Relaxed structures from a DFT study of interstitial Au in InAl3P4 (P-43m)

They can include metastable forms and reference structures, such as a clean host or a free molecule. Learned potentials proposed many of the starting structures, and made any amorphous part.

A periodic cell (Al18AuIn6P24, charge +3), relaxed in r2SCAN with forces of up to 0.12 eV/Å left:
49
Lattice="-5.5794 -5.5794 5.5794 -5.5794 5.5794 5.5794 -5.5794 0 -11.1589" pbc="T T T"
P -7.038 1.433 -7.04
Al -8.367 -2.708 -5.583
In -5.568 0.002 -5.573
Al -8.366 2.707 -5.581
P -9.725 -4.056 -4.081
P -7.008 -1.444 -4.119
P -9.701 1.435 -4.125
P -12.619 4.109 -4.096
Al -5.56 -2.771 -2.778
Al -8.35 -0.015 -2.802
Al -2.791 -0.024 -2.791
Al -11.087 2.83 -2.837
Al -11.236 -2.746 -2.748
Al -5.486 2.707 -2.723
P -7.024 -4.094 -1.466
P -9.69 -1.472 -1.494
P -12.593 1.515 -1.501
P -7.041 1.458 -1.459
P -4.117 -1.442 -1.444
P -9.703 4.126 -1.439
Al -8.365 -2.779 -0.012
Au -13.95 -0.026 0.013
In -11.025 -0.013 0.018
In -5.577 -0.009 -0.002
In -0.128 -0.017 -0.037
Al -8.359 2.793 -0.014
P -9.67 -4.122 1.44
P -7.038 -1.44 1.441
P -7.041 4.144 1.438
P -12.553 -1.505 1.501
P -9.673 1.493 1.481
P -4.114 1.464 1.46
Al -5.673 2.711 2.722
Al -5.599 -2.774 2.773
Al -8.367 -0.024 2.787
Al -2.804 -0.019 2.789
Al -13.925 -0.03 2.856
P -7.066 -4.085 4.096
P -9.7 -1.436 4.136
P -4.146 -1.446 4.109
P -7.07 1.457 4.136
P -4.168 4.079 4.066
Al -8.379 -2.783 5.588
In -11.159 0.004 5.575
In -5.581 0.003 5.561
Al -8.372 2.8 5.589
P -7.032 -1.448 7.006
P -9.719 1.484 7.038
Al -8.387 -0.024 8.292

A periodic cell (Al18AuIn6P24, charge +3, atomic moments summing to 1.1 μB), relaxed in r2SCAN with forces of up to 0.29 eV/Å left:
49
Lattice="-5.5794 -5.5794 5.5794 -5.5794 5.5794 5.5794 -5.5794 0 -11.1589" pbc="T T T"
P -7.076 -1.471 -9.655
P -7.042 1.438 -7.021
Al -8.329 -2.679 -5.581
In -5.545 0.016 -5.567
Al -8.356 2.704 -5.535
P -6.995 -1.41 -4.114
P -9.721 1.451 -4.102
P -9.634 -3.991 -4.012
Al -5.567 -2.762 -2.778
Al -8.352 0.005 -2.793
Al -2.819 0.01 -2.793
Al -11.125 2.825 -2.798
Al -11.274 -2.726 -2.734
Al -5.525 2.736 -2.72
P -9.67 -1.482 -1.49
P -12.59 1.478 -1.452
P -7.005 -4.086 -1.435
P -4.122 -1.421 -1.439
P -7.052 1.47 -1.446
P -9.705 4.131 -1.444
Al -8.354 -2.779 0.013
In -11.043 -0.006 -0.006
In -5.599 0.004 0.007
In -0.24 0.024 0.011
Al -8.372 2.805 -0.006
Au -14.23 -0.098 0.076
P -7.073 4.167 1.441
P -9.695 -4.096 1.451
P -12.547 -1.46 1.488
P -7.044 -1.432 1.46
P -9.678 1.49 1.479
P -4.141 1.492 1.476
Al -5.738 2.74 2.73
Al -5.593 -2.754 2.783
Al -8.379 -0.014 2.795
Al -2.833 0.016 2.808
Al -13.9 -0.014 2.904
P -4.092 4.024 3.989
P -7.08 -4.065 4.1
P -9.712 -1.433 4.137
P -4.139 -1.441 4.125
P -7.081 1.455 4.153
Al -8.404 -2.755 5.598
In -11.151 0.001 5.594
In -5.571 0.017 5.565
Al -8.403 2.801 5.587
P -7.034 -1.429 7.006
P -9.734 1.489 7.045
Al -8.361 0.034 8.287

A periodic cell (Al18AuIn6P24, charge +1), relaxed in r2SCAN with forces of up to 0.11 eV/Å left:
49
Lattice="-5.5794 -5.5794 5.5794 -5.5794 5.5794 5.5794 -5.5794 0 -11.1589" pbc="T T T"
P -7.043 1.435 -7.037
Al -8.369 -2.735 -5.582
In -5.575 -0.001 -5.583
Al -8.366 2.745 -5.582
P -9.752 -4.068 -4.075
P -7.016 -1.454 -4.124
P -9.696 1.436 -4.131
Al -5.565 -2.78 -2.789
Al -8.347 -0.001 -2.8
Al -2.794 -0.009 -2.796
Al -11.089 2.831 -2.836
Al -11.231 -2.744 -2.746
Al -5.501 2.731 -2.744
P -7.012 -4.109 -1.458
P -9.677 -1.475 -1.484
P -4.117 -1.452 -1.455
P -7.027 1.449 -1.459
P -12.568 1.503 -1.508
P -9.689 4.131 -1.45
Al -8.353 -2.793 -0.005
Au -13.949 -0.007 0.011
In -11.039 0.002 0.001
In -5.576 -0.011 -0.002
In -0.115 0.005 -0.009
Al -8.352 2.792 -0.013
P -9.681 -4.139 1.434
P -7.039 -1.452 1.448
P -7.043 4.135 1.439
P -12.557 -1.511 1.507
P -1.476 -1.477 1.476
P -9.671 1.481 1.471
P -4.129 1.452 1.454
Al -5.654 2.735 2.742
Al -5.592 -2.78 2.784
Al -13.932 0.012 2.836
Al -8.364 -0.008 2.789
Al -2.809 -0.002 2.789
P -7.067 -4.1 4.102
P -4.139 -1.455 4.115
P -9.692 -1.445 4.134
P -7.057 1.442 4.138
P -4.172 4.074 4.064
Al -8.383 -2.788 5.586
In -11.158 0.002 5.576
In -5.582 -0.001 5.571
Al -8.383 2.786 5.578
P -7.046 -1.447 7.021
P -9.725 1.472 7.031
Al -8.384 0.012 8.316

A periodic cell (Al18AuIn6P24, charge -1), relaxed in r2SCAN with forces of up to 0.17 eV/Å left:
49
Lattice="-5.5794 -5.5794 5.5794 -5.5794 5.5794 5.5794 -5.5794 0 -11.1589" pbc="T T T"
Al -8.372 -0.005 -8.35
P -9.708 -1.461 -7.023
P -7.08 1.477 -7.005
Al -8.369 -2.826 -5.583
In -11.149 -0.001 -5.553
In -5.585 -0.003 -5.615
Al -8.366 2.885 -5.581
P -9.656 1.476 -4.16
P -7.029 -1.46 -4.144
P -9.841 -3.967 -4.023
Al -11.05 2.908 -2.896
Al -5.57 -2.775 -2.8
Al -8.363 -0.005 -2.815
Al -2.752 -0.026 -2.796
Al -11.27 -2.664 -2.686
Al -13.989 0.033 -2.698
Al -5.448 2.641 -2.677
P -12.477 1.602 -1.563
P -7.018 -4.116 -1.486
P -4.098 -1.475 -1.47
P -9.648 4.198 -1.511
P -9.687 -1.433 -1.437
P -7.035 1.401 -1.43
Al -8.386 2.794 -0.053
Al -8.358 -2.808 -0.013
In -5.573 -0.057 -0.004
Au -13.949 -0.023 0.005
In -11.12 0.018 0.02
P -9.651 -4.185 1.438
P -1.469 -1.431 1.431
P -4.122 1.405 1.428
P -7.057 4.096 1.397
P -7.055 -1.47 1.46
P -9.687 1.49 1.463
P -12.439 -1.597 1.585
Al -13.908 0.033 2.686
Al -5.707 2.646 2.674
Al -5.591 -2.775 2.794
Al -8.404 -0.022 2.788
P -4.289 3.983 3.988
P -7.053 -4.091 4.112
P -7.085 1.396 4.136
P -9.675 -1.484 4.174
In -5.612 -5.559 5.552
Al -8.351 -2.785 5.628
In -11.158 0.008 5.573
Al -8.377 2.771 5.589
P -7.088 -1.379 7.082
P -9.724 1.464 7.057

A periodic cell (Al18AuIn6P24, atomic moments summing to 0.4 μB), relaxed in r2SCAN with forces of up to 0.13 eV/Å left:
49
Lattice="-5.5794 -5.5794 5.5794 -5.5794 5.5794 5.5794 -5.5794 0 -11.1589" pbc="T T T"
P -7.057 1.453 -7.023
Al -8.369 -2.772 -5.582
In -11.16 -0.003 -5.572
In -5.575 -0.002 -5.6
Al -8.366 2.802 -5.582
P -9.792 -4.024 -4.058
P -7.021 -1.453 -4.132
P -9.68 1.452 -4.144
Al -11.07 2.865 -2.861
Al -5.567 -2.775 -2.793
Al -8.357 -0.005 -2.805
Al -2.772 -0.014 -2.796
Al -11.249 -2.706 -2.72
Al -5.48 2.689 -2.715
P -7.013 -4.111 -1.47
P -9.683 -1.46 -1.462
P -4.106 -1.462 -1.462
P -12.528 1.548 -1.527
P -9.666 4.162 -1.481
P -7.032 1.426 -1.445
Al -8.355 -2.801 -0.007
Au -13.953 -0.011 0.008
In -11.072 0.011 0.01
In -5.576 -0.034 -0.004
In -0.082 0.009 -0.02
Al -8.365 2.793 -0.03
P -9.667 -4.16 1.437
P -4.126 1.427 1.441
P -7.048 4.116 1.421
P -12.505 -1.546 1.535
P -7.047 -1.46 1.455
P -1.471 -1.46 1.457
P -9.678 1.489 1.469
Al -5.675 2.692 2.711
Al -5.591 -2.776 2.788
Al -13.92 0.025 2.766
Al -8.383 -0.013 2.789
Al -2.799 -0.005 2.798
P -4.221 4.033 4.035
P -7.06 -4.092 4.106
P -4.135 -1.455 4.124
P -7.07 1.421 4.136
P -9.686 -1.464 4.15
Al -8.372 -2.787 5.605
In -11.157 0.004 5.574
Al -8.381 2.779 5.582
P -9.726 1.469 7.043
P -7.07 -1.416 7.052
Al -8.396 0.024 8.384

A periodic cell (Al18AuIn6P24, charge +2, atomic moments summing to 0.6 μB), relaxed in r2SCAN with forces of up to 0.13 eV/Å left:
49
Lattice="-5.5794 -5.5794 5.5794 -5.5794 5.5794 5.5794 -5.5794 0 -11.1589" pbc="T T T"
P -7.048 -1.474 -9.677
P -7.039 1.434 -7.036
Al -8.366 -2.719 -5.584
In -5.568 0.002 -5.575
Al -8.367 2.726 -5.583
P -9.735 -4.057 -4.078
P -7.011 -1.448 -4.122
P -9.7 1.436 -4.13
Al -5.562 -2.774 -2.785
Al -8.349 -0.007 -2.803
Al -2.789 -0.017 -2.793
Al -11.088 2.829 -2.835
Al -11.235 -2.745 -2.746
Al -5.494 2.716 -2.731
P -7.018 -4.101 -1.464
P -9.682 -1.474 -1.49
P -4.117 -1.446 -1.451
P -12.581 1.509 -1.503
P -7.034 1.451 -1.458
P -9.697 4.128 -1.445
Al -8.358 -2.785 -0.007
Au -13.958 -0.023 0.016
In -11.034 -0.008 0.01
In -5.575 -0.009 0
In -0.122 -0.013 -0.028
Al -8.355 2.793 -0.015
P -9.673 -4.13 1.439
P -7.039 -1.444 1.445
P -7.041 4.14 1.437
P -12.553 -1.51 1.506
P -9.674 1.487 1.473
P -4.121 1.457 1.457
Al -5.666 2.72 2.728
Al -5.595 -2.774 2.778
Al -13.927 -0.012 2.846
Al -8.368 -0.015 2.787
Al -2.806 -0.009 2.793
P -7.064 -4.091 4.101
P -9.696 -1.441 4.135
P -4.143 -1.449 4.113
P -7.065 1.45 4.136
P -4.168 4.074 4.061
Al -8.382 -2.784 5.588
In -11.158 0.006 5.574
In -5.585 0.002 5.565
Al -8.379 2.795 5.583
P -7.039 -1.447 7.014
P -9.722 1.478 7.035
Al -8.385 -0.005 8.305

A periodic cell (Al18AuIn6P24, charge +1), relaxed in r2SCAN with forces of up to 0.11 eV/Å left:
49
Lattice="-5.5794 -5.5794 5.5794 -5.5794 5.5794 5.5794 -5.5794 0 -11.1589" pbc="T T T"
P -7.106 1.504 -7.05
Al -8.425 -2.774 -5.576
In -5.769 0.019 -5.58
Al -8.433 2.815 -5.572
P -9.761 -4.089 -4.118
P -7.104 -1.45 -4.096
P -9.754 1.472 -4.118
Al -11.205 -2.754 -2.784
Al -5.535 -2.702 -2.847
Al -8.429 0.026 -2.773
Al -11.289 2.757 -2.843
Al -2.81 0.052 -2.73
Al -5.688 2.862 -2.741
P -6.975 -4.036 -1.504
P -9.789 4.051 -1.512
P -9.752 -1.432 -1.444
P -4.139 -1.422 -1.447
P -12.677 1.461 -1.436
P -7.072 1.459 -1.447
Au -8.546 -5.419 -0.186
Al -8.385 -2.692 0.021
In -11.199 0.027 0.001
In -5.6 0.023 0.002
In -0.033 0.019 0.01
Al -8.403 2.767 0.001
P -12.661 -1.43 1.441
P -1.513 -1.418 1.447
P -9.778 -4.048 1.534
P -7.039 -1.412 1.475
P -9.731 1.463 1.455
P -4.159 1.48 1.452
P -7.054 4.146 1.48
Al -13.988 0.03 2.72
Al -5.601 -2.757 2.805
Al -8.39 0.025 2.797
Al -2.842 0.024 2.788
Al -5.59 2.786 2.817
P -7.042 -4.085 4.145
P -9.719 -1.447 4.113
P -4.152 -1.426 4.134
P -7.072 1.478 4.135
P -4.169 4.149 4.134
Al -8.397 -2.771 5.59
In -11.083 0.034 5.587
In -5.619 0.013 5.58
Al -8.401 2.815 5.58
P -7.077 -1.427 7.039
P -9.712 1.498 7.064
Al -8.41 0.008 8.382

A periodic cell (Al18AuIn6P24, charge +1), relaxed in r2SCAN with forces of up to 0.11 eV/Å left:
49
Lattice="-5.5794 -5.5794 5.5794 -5.5794 5.5794 5.5794 -5.5794 0 -11.1589" pbc="T T T"
P -7.02 -1.448 -9.685
Al -8.347 -0.004 -8.353
P -9.69 -1.439 -7.03
P -7.04 1.472 -7.04
Al -8.375 -2.784 -5.586
In -11.138 0.006 -5.568
In -5.611 -0.006 -5.603
Al -8.376 2.788 -5.584
P -9.731 -4.094 -4.14
P -12.612 -1.425 -4.121
P -7.055 -1.446 -4.133
P -9.692 1.462 -4.115
Al -11.178 -2.776 -2.795
Al -8.375 -0.004 -2.782
Al -2.757 0.104 -2.824
Al -11.158 2.778 -2.789
P -7.107 -4.217 -1.503
P -9.727 -1.445 -1.462
P -4.004 -1.441 -1.519
P -12.632 1.474 -1.466
P -7.061 1.493 -1.476
P -9.724 4.124 -1.456
P -15.279 -1.437 -1.443
Au -5.924 -2.399 -0.329
Al -8.498 -2.804 0.021
In -11.194 0.005 -0.03
In -0.008 0.001 0.004
In -5.536 0.237 0.037
Al -8.375 2.825 -0.005
P -12.623 -1.45 1.435
P -9.71 1.453 1.401
P -9.767 -4.132 1.462
P -4.056 1.53 1.519
P -7.059 4.128 1.488
P -7.108 -1.427 1.574
Al -14.039 -0.044 2.707
Al -11.154 2.781 2.681
Al -11.178 -2.755 2.786
Al -5.57 -2.768 2.835
Al -8.416 0.107 2.833
Al -5.58 2.825 2.823
P -7.023 -4.101 4.147
P -9.687 -1.449 4.103
P -7.009 1.471 4.146
Al -8.343 -2.746 5.578
In -11.172 -0.059 5.576
Al -8.319 2.804 5.598
P -9.722 1.469 7.023
Al -8.376 0.01 8.372

A periodic cell (Al18AuIn6P24, atomic moments summing to 0.3 μB), relaxed in r2SCAN with forces of up to 0.13 eV/Å left:
49
Lattice="-5.5794 -5.5794 5.5794 -5.5794 5.5794 5.5794 -5.5794 0 -11.1589" pbc="T T T"
P -7.091 1.397 -7.052
Al -8.342 -2.908 -5.713
In -5.507 0.066 -5.657
In -11.116 -0.04 -5.572
Al -8.327 2.834 -5.625
P -6.651 -1.818 -4.51
P -9.682 -4.163 -4.165
P -9.764 1.599 -4.224
Au -8.243 -1.472 -2.906
Al -11.211 -2.9 -2.817
Al -2.774 -0.033 -2.753
Al -11.194 2.843 -2.825
Al -8.938 0.74 -2.222
P -12.626 1.379 -1.604
P -7.001 -4.159 -1.477
P -4.11 -1.496 -1.462
P -9.659 4.127 -1.501
P -6.935 1.599 -1.388
P -9.891 -1.682 -1.267
In -5.586 -0.038 -0.038
In -11.137 0.146 -0.021
Al -8.339 2.841 0.036
Al -8.343 -2.895 0.057
P -6.988 -1.514 1.434
P -12.556 -1.43 1.397
P -1.489 -1.429 1.426
P -4.142 1.431 1.424
P -9.693 -4.18 1.507
P -9.554 1.376 1.472
P -7.013 4.148 1.488
Al -13.907 -0.024 2.747
Al -5.548 -2.842 2.768
Al -11.115 -2.745 2.751
Al -8.273 -0.071 2.801
Al -2.838 -0.026 2.76
Al -11.03 2.67 2.761
Al -5.573 2.764 2.776
P -7.016 -4.148 4.111
P -9.653 -1.47 4.115
P -4.118 -1.496 4.102
P -6.992 1.421 4.129
In -5.566 5.539 5.544
Al -8.357 -2.838 5.556
In -11.135 -0.041 5.562
Al -8.349 2.762 5.564
P -7.009 -1.518 6.99
P -9.679 1.42 6.999
Al -8.367 -0.079 8.278
P -9.69 -1.472 9.652

A periodic cell (Al18AuIn6P24, charge -1), relaxed in r2SCAN with forces of up to 0.16 eV/Å left:
49
Lattice="-5.5794 -5.5794 5.5794 -5.5794 5.5794 5.5794 -5.5794 0 -11.1589" pbc="T T T"
P -7.021 1.434 -7.057
Al -8.35 -2.818 -5.616
In -11.097 -0.05 -5.595
In -5.605 -0.035 -5.601
Al -8.345 2.771 -5.598
In -11.143 5.532 -5.543
P -7.048 -1.484 -4.153
P -9.676 -4.144 -4.149
P -12.558 -1.48 -4.143
P -9.676 1.431 -4.148
P -12.603 4.087 -4.117
Al -11.129 -2.821 -2.81
Al -13.892 -0.047 -2.802
Al -8.343 -0.016 -2.811
Al -2.732 0.043 -2.833
Al -11.135 2.766 -2.815
P -3.913 -1.64 -1.678
P -7.045 1.518 -1.585
P -9.666 -1.496 -1.487
P -12.583 1.431 -1.484
P -9.72 4.144 -1.501
P -15.244 -1.439 -1.433
In -11.146 -0.05 -0.055
Al -8.387 2.808 -0.062
Al -8.393 -2.914 -0.045
Au -5.355 -1.46 0.111
In -6.391 0.894 0.779
P -9.738 -4.18 1.43
P -12.587 -1.477 1.414
P -9.735 1.434 1.361
P -7.003 4.134 1.419
P -4.011 1.522 1.469
P -7.166 -1.746 1.587
Al -13.925 -0.03 2.742
Al -8.288 0.103 2.712
Al -11.148 2.737 2.71
Al -5.535 -2.92 2.805
Al -11.109 -2.781 2.761
Al -2.778 -0.014 2.757
Al -5.53 2.804 2.809
P -4.093 -1.501 4.079
P -9.629 -1.436 4.057
P -12.589 1.405 4.07
P -6.997 -4.18 4.171
P -6.952 1.428 4.163
Al -8.336 -2.781 5.542
In -11.117 -0.032 5.534
Al -8.309 2.733 5.559
P -9.644 1.38 7.016

A periodic cell (Al18AuIn6P24, charge -1), relaxed in r2SCAN:
49
Lattice="-5.5794 -5.5794 5.5794 -5.5794 5.5794 5.5794 -5.5794 0 -11.1589" pbc="T T T"
Al -8.353 0.014 -8.354
P -6.971 1.546 -7.137
P -9.712 4.095 -7.024
In -5.772 -0.103 -5.678
Al -8.273 2.799 -5.657
Al -8.348 -2.799 -5.584
In -11.142 5.556 -5.569
P -9.389 1.109 -4.466
P -9.677 -4.147 -4.133
P -6.976 -1.578 -4.056
Au -9.855 2.76 -2.94
Al -11.084 -2.762 -2.843
Al -8.258 -0.088 -2.8
Al -2.781 0.018 -2.834
Al -12.049 3.491 -2.081
P -6.935 -4.102 -1.451
P -9.651 -1.464 -1.477
P -4.074 -1.464 -1.498
P -6.971 1.423 -1.468
P -12.706 1.321 -1.415
P -9.428 4.311 -1.269
Al -8.359 -2.835 -0.015
In -11.117 -0.028 -0.038
In -5.528 -0.037 -0.012
Al -8.244 2.765 0.039
P -1.575 -1.405 1.348
P -9.738 -4.183 1.382
P -12.562 -1.46 1.445
P -7.009 -1.495 1.422
P -9.639 1.415 1.415
P -4.13 1.456 1.458
P -6.971 4.122 1.488
Al -5.565 -2.841 2.749
Al -11.106 -2.825 2.755
Al -8.333 -0.039 2.753
Al -13.833 0.059 2.778
Al -11.051 2.746 2.782
Al -5.558 2.773 2.801
P -7.018 -4.146 4.103
P -9.664 -1.489 4.093
P -4.116 -1.517 4.065
P -7.035 1.432 4.088
In -5.624 -0.091 5.478
Al -8.385 2.751 5.535
Al -8.355 -2.829 5.563
In -11.129 -0.052 5.552
P -7.023 -1.484 7.001
P -9.685 1.405 7.002
Al -8.385 -0.071 8.348

A periodic cell (Al18AuIn6P24, charge +1), relaxed in r2SCAN with forces of up to 0.12 eV/Å left:
49
Lattice="-5.5794 -5.5794 5.5794 -5.5794 5.5794 5.5794 -5.5794 0 -11.1589" pbc="T T T"
P -7.09 1.44 -7.05
Al -8.34 -2.903 -5.736
In -11.135 -0.037 -5.579
In -5.521 0.116 -5.648
Al -8.358 2.834 -5.611
P -6.582 -1.845 -4.572
P -9.776 1.567 -4.172
P -9.689 -4.137 -4.143
Au -8.213 -1.839 -2.96
Al -11.222 -2.83 -2.806
Al -2.775 -0.013 -2.764
Al -11.212 2.866 -2.808
Al -8.64 0.434 -2.519
P -12.612 1.366 -1.601
P -7.019 -4.13 -1.471
P -4.104 -1.48 -1.463
P -9.687 4.129 -1.473
P -6.985 1.565 -1.383
P -9.875 -1.536 -1.284
In -5.572 -0.034 -0.021
Al -8.351 2.864 0.05
Al -8.353 -2.825 0.065
In -11.23 0.148 0.075
P -6.975 -1.5 1.446
P -12.599 -1.447 1.437
P -1.485 -1.419 1.431
P -4.14 1.443 1.433
P -9.695 -4.141 1.5
P -9.552 1.367 1.456
P -7.015 4.156 1.485
Al -5.545 -2.833 2.78
Al -11.129 -2.746 2.774
Al -8.274 -0.073 2.802
Al -13.935 -0.02 2.775
Al -2.829 -0.009 2.768
Al -10.998 2.677 2.763
Al -5.578 2.769 2.781
P -7.024 -4.132 4.112
P -9.677 -1.457 4.119
P -4.113 -1.479 4.109
P -7.002 1.43 4.128
In -5.581 5.561 5.545
Al -8.372 -2.83 5.554
In -11.135 -0.017 5.578
Al -8.349 2.768 5.569
P -7.025 -1.506 6.98
P -9.677 1.434 7.012
Al -8.371 -0.08 8.28
P -9.701 -1.462 9.67

A periodic cell (Al18AuIn6P24, charge -1), relaxed in r2SCAN:
49
Lattice="-5.5794 -5.5794 5.5794 -5.5794 5.5794 5.5794 -5.5794 0 -11.1589" pbc="T T T"
P -7.116 1.373 -7.051
Al -8.354 -2.894 -5.694
In -5.497 0.068 -5.667
In -11.102 -0.024 -5.551
Al -8.297 2.857 -5.622
P -6.696 -1.771 -4.469
P -9.68 -4.183 -4.179
P -12.576 -1.52 -4.152
P -9.725 1.615 -4.244
P -4.112 1.377 -4.048
Au -8.303 -1.398 -2.863
Al -11.212 -2.961 -2.814
Al -11.176 2.8 -2.802
Al -2.773 -0.054 -2.744
Al -9.016 0.856 -2.137
P -12.688 1.397 -1.603
P -9.651 4.131 -1.51
P -4.115 -1.499 -1.446
P -6.91 1.615 -1.416
P -9.914 -1.814 -1.247
In -10.98 0.245 -0.176
In -5.596 -0.024 -0.048
Al -8.365 2.796 0.018
Al -8.347 -2.952 0.057
P -12.489 -1.371 1.331
P -7.004 -1.514 1.422
P -1.478 -1.444 1.435
P -4.136 1.426 1.424
P -9.557 1.396 1.538
P -7.023 4.128 1.479
Al -11.115 -2.721 2.725
Al -13.884 -0.04 2.719
Al -5.561 -2.839 2.761
Al -8.268 -0.067 2.819
Al -2.847 -0.047 2.761
Al -11.056 2.683 2.771
Al -5.571 2.764 2.771
P -7.014 -4.158 4.111
P -9.637 -1.478 4.117
P -4.141 -1.498 4.104
P -12.573 1.4 4.097
P -6.981 1.424 4.141
In -5.562 5.521 5.54
Al -8.344 -2.836 5.562
In -11.139 -0.061 5.555
Al -8.349 2.763 5.569
P -9.694 1.418 6.987
Al -8.384 -0.075 8.275
P -9.689 -1.479 9.643

A periodic cell (Al18AuIn6P24, charge +2, atomic moments summing to 0.5 μB), relaxed in r2SCAN with forces of up to 0.12 eV/Å left:
49
Lattice="-5.5794 -5.5794 5.5794 -5.5794 5.5794 5.5794 -5.5794 0 -11.1589" pbc="T T T"
P -7.1 1.429 -7.041
In -5.41 0.15 -5.756
Al -8.421 -2.857 -5.737
Al -8.371 2.816 -5.594
P -6.549 -1.806 -4.603
P -9.756 1.517 -4.152
P -9.71 -4.142 -4.141
Au -8.212 -2.032 -3.023
Al -11.255 -2.832 -2.813
Al -2.76 -0.015 -2.763
Al -11.184 2.859 -2.819
Al -8.614 0.322 -2.54
P -12.608 1.423 -1.551
P -7.013 -4.128 -1.461
P -9.634 4.111 -1.514
P -4.089 -1.453 -1.435
P -6.993 1.515 -1.408
P -9.841 -1.55 -1.324
In -5.569 -0.022 0
Al -8.324 2.851 0.03
Al -8.345 -2.826 0.082
In -11.218 0.136 0.065
P -12.579 -1.466 1.419
P -1.474 -1.424 1.444
P -9.589 1.411 1.446
P -4.138 1.454 1.441
P -9.693 -4.151 1.504
P -7.006 -1.471 1.453
P -7.009 4.148 1.482
Al -13.902 -0.014 2.747
Al -11.136 -2.764 2.782
Al -5.571 -2.813 2.781
Al -8.309 -0.046 2.815
Al -2.83 -0.009 2.758
Al -10.992 2.718 2.828
Al -5.579 2.769 2.791
P -7.034 -4.114 4.116
P -9.689 -1.457 4.118
P -4.148 -1.446 4.097
P -7.022 1.445 4.133
P -4.124 4.116 4.11
In -5.609 5.554 5.529
Al -8.38 -2.813 5.565
In -11.115 -0.021 5.601
In -5.584 -0.019 5.581
Al -8.347 2.774 5.587
P -7.044 -1.475 7.005
P -9.685 1.456 7.034
Al -8.391 -0.053 8.322

A periodic cell (Al18AuIn6P24, charge +2, atomic moments summing to 0.5 μB), relaxed in r2SCAN with forces of up to 0.15 eV/Å left:
49
Lattice="-5.5794 -5.5794 5.5794 -5.5794 5.5794 5.5794 -5.5794 0 -11.1589" pbc="T T T"
Al -8.345 -0.015 -8.37
P -9.675 -1.464 -7.05
P -7.021 1.431 -7.037
Al -8.475 2.732 -5.74
In -11.17 -5.554 -5.566
Al -8.368 -2.776 -5.57
In -5.582 0.004 -5.548
P -9.776 -4.037 -4.131
P -7.017 -1.468 -4.12
P -12.614 -1.417 -4.082
P -9.746 1.43 -4.11
Au -7.524 2.596 -3.245
Al -11.205 -2.761 -2.773
Al -5.582 -2.789 -2.774
Al -8.39 -0.114 -2.779
Al -2.699 -0.039 -2.772
Al -11.191 2.828 -2.795
Al -5.199 2.531 -2.509
P -4.062 -1.491 -1.485
P -12.621 1.501 -1.468
P -9.697 4.131 -1.454
P -7.014 -4.122 -1.444
P -9.706 -1.516 -1.424
P -7.081 1.303 -1.283
In -11.037 0.107 -0.112
Al -8.315 -2.788 0.019
In -5.394 -0.117 0.086
Al -8.391 2.815 0.067
P -12.919 -1.041 1.109
P -9.595 -4.197 1.449
P -1.453 -1.444 1.436
P -6.988 4.107 1.447
P -7.011 -1.448 1.468
P -9.703 1.457 1.499
P -4.073 1.471 1.475
Al -5.561 -2.797 2.799
Al -8.319 0.017 2.786
Al -14.062 0.146 2.823
Al -5.574 2.764 2.775
P -7.022 -4.109 4.134
P -7.001 1.453 4.131
P -9.612 -1.417 4.192
In -5.592 -0.073 5.534
Al -8.298 -2.782 5.63
In -11.148 0.007 5.591
Al -8.338 2.771 5.581
P -9.701 1.473 7.025
Al -8.368 0.049 8.362
P -9.746 -1.401 9.659

A periodic cell (Al18AuIn6P24, charge +2, atomic moments summing to 0.5 μB), relaxed in r2SCAN with forces of up to 0.14 eV/Å left:
49
Lattice="-5.5794 -5.5794 5.5794 -5.5794 5.5794 5.5794 -5.5794 0 -11.1589" pbc="T T T"
Al -8.234 -0.062 -8.325
P -9.665 -1.49 -7.059
P -6.953 1.435 -7.035
Al -8.322 -2.832 -5.612
In -11.11 -0.046 -5.57
In -5.503 -0.045 -5.617
Al -8.32 2.746 -5.612
P -9.662 -4.152 -4.161
P -6.993 -1.471 -4.181
P -9.684 1.449 -4.179
P -12.564 4.09 -4.155
Al -8.369 -0.029 -2.898
Al -2.736 0.013 -2.87
Al -11.128 -2.832 -2.846
Al -11.117 2.756 -2.814
P -4.02 -1.551 -1.588
P -7.061 1.466 -1.584
P -6.995 -4.153 -1.527
P -15.215 -1.466 -1.473
P -9.692 -1.46 -1.55
P -12.588 1.431 -1.51
P -9.652 4.09 -1.505
In -5.721 -0.243 -0.455
Al -8.39 -2.832 -0.162
In -11.157 -0.043 -0.081
In -16.693 -0.028 -0.003
Al -8.351 2.756 -0.046
P -9.647 -4.123 1.395
P -12.589 -1.474 1.395
P -9.695 1.407 1.365
P -7.028 4.119 1.388
P -7.098 -1.584 1.489
P -3.873 1.562 1.549
Au -5.859 0.43 2.106
Al -11.132 -2.804 2.69
Al -13.916 -0.035 2.735
Al -11.144 2.728 2.682
Al -5.525 -2.87 2.793
Al -8.484 -0.021 2.776
Al -5.625 2.928 2.834
P -6.991 -4.186 4.099
P -9.732 -1.496 4.096
P -7.051 1.428 4.161
Al -8.289 -2.757 5.45
In -11.151 -0.004 5.536
Al -8.38 2.795 5.617
P -7.02 -1.497 6.997
P -9.688 1.413 6.999
Al -8.328 -0.018 8.319
